Compound	Case	Functional	Remark	Highest harmonic vibrational wavenumber of the guest in the rigid glass [cm⁻¹]	Harmonic wavenumber ν̃ of the 2nd highest guest mode in a rigid glass matrix [cm⁻¹]	3rd highest guest harmonic frequency in the frozen-host approximation [cm⁻¹]	4th highest guest harmonic frequency in the frozen-host approximation [cm⁻¹]	5th highest guest harmonic frequency in the frozen-host approximation [cm⁻¹]
amorphous SiO<sub>2</sub> network	one HF molecule, at the saddle point of the hop through one cell's limiting aperture, a ring window of 10 Si and 10 O atoms, centered 2.52 Å from the closest atom of the undeformed glass, nearest contact H–O 2.42 Å	r2SCAN+rVV10	a learned potential made the glass; a lower path may be missing	4010	220	190	100	40